First-principles data

Q: What does r2SCAN meta-GGA give for BaPb3 in R-3m (-2.25% biaxial strain in the (0001) plane, other dimensions held) (remark: doubtful)?
A: The strain-induced change in total energy is 9.228 meV per atom.